La₃NS₃(001) slab [Pnma] | r2SCAN | surface energy 0.51 J/m²